Simulation summary

- Cs3SeO4F (P-43m): DFT-HSE06 formation energy from the elements -1.71 eV per atom
- Heusler-type Mn3Si: RPA@PBEsol (remark: doubtful: it includes the strain energy of another functional's geometry) formation energy from the elements -0.32 eV per atom [experimental value: formation enthalpy -114 kJ/mol (298 K)]
- Ir2NiAgAl4 (Cmmm): DFT-PBEsol formation energy from the elements -0.62 eV per atom
- Pt2AuAl (P4/mmm): DFT-r2SCAN formation energy from the elements -0.58 eV per atom
- HgGaSbTe (R3m): DFT-PBEsol formation energy from the elements -0.13 eV per atom
- CaBe2As2 (P-3m1): DFT (LDA) formation energy from the elements -0.67 eV per atom
- La2Cu (I4/mcm): vdW-DF-cx (remark: doubtful: it relaxed to a cell whose proportions differ from the given one's by over 8%) formation energy from the elements -0.03 eV per atom
- La2Rh3Au (R-3m): mBEEF formation energy from the elements -0.78 eV per atom
- ordered Cd0.25Hg0.75Te (R3m): MS-PBEl (remark: doubtful: it includes the strain energy of another functional's geometry) formation energy from the elements -0.28 eV per atom
- Cd2Pb2BiAs3 (C2): DFT-r2SCAN formation energy from the elements -0.02 eV per atom
- CaGeIn4Se8 (R3m): DFT-HSE06 formation energy from the elements -0.71 eV per atom
- ordered Mg1.5Zn0.5Ag (Cmmm): DFT-HSE06 (remark: doubtful: it includes the strain energy of another functional's geometry) formation energy from the elements -0.17 eV per atom
- BaInGa2Ge (Imm2): DFT-PBEsol formation energy from the elements -0.40 eV per atom
- BaAg2HfSe2S2 (C2): r²SCAN-L formation energy from the elements -1.22 eV per atom
- Al5Bi2AsSb2 (R3m): r²SCAN+SOC formation energy from the elements -0.18 eV per atom
- HfNi4Pt (F-43m): LAK (remark: doubtful: it includes the strain energy of another functional's geometry) formation energy from the elements -0.42 eV per atom
- SnPb3STe3 (Pmm2): optB88-vdW formation energy from the elements -0.51 eV per atom
- HfTa3Si2 (Fmm2): PET-OMat-S (machine-learned potential) formation energy from the elements -0.59 eV per atom
- B4NP2As (Pm): r²SCAN+rVV10 formation energy from the elements -0.24 eV per atom
- CaSn2Se3 (Immm): PET-OMat-S+D3(BJ) (machine-learned potential) formation energy from the elements -1.00 eV per atom
- Rh2Zn4GeSi (P-6m2): DFT (LDA) (remark: doubtful: it includes the strain energy of another functional's geometry) formation energy from the elements -0.39 eV per atom
- CaNi2Al (R-3m): DFT-HSE06 (remark: doubtful: it includes the strain energy of another functional's geometry) formation energy from the elements -0.36 eV per atom
- WRuIr2 (I-4m2): DFT-PBEsol formation energy from the elements -0.20 eV per atom
- Cs2SrSn2SeS3 (Cm): DFT-PBEsol formation energy from the elements -1.14 eV per atom
- NbMnRu2 (P4/mmm): RPA@PBEsol (remark: doubtful: it includes the strain energy of another functional's geometry) formation energy from the elements -0.26 eV per atom
- ordered Zn0.25Cd0.25Hg0.5Se0.25Te0.75 (Pmm2): r²SCAN-L formation energy from the elements -0.34 eV per atom
- W2IrCuAl2 (F222): DFT-PBEsol formation energy from the elements -0.10 eV per atom
- ScSi (Pnma): PET-OMAD-S (machine-learned potential) formation energy from the elements -0.91 eV per atom
- InGaSb2 (P3m1): DFT-r2SCAN formation energy from the elements -0.21 eV per atom
- SnTiSe2Te2 (P3m1): r²SCAN+SOC (remark: doubtful: it includes the strain energy of another functional's geometry) formation energy from the elements -0.63 eV per atom
- ordered In0.5Al0.5S (I4/mcm): DFT-r2SCAN formation energy from the elements -1.03 eV per atom
- Zr2Nb2CN3 (P4mm): BLYP (remark: doubtful: it includes the strain energy of another functional's geometry) formation energy from the elements -1.21 eV per atom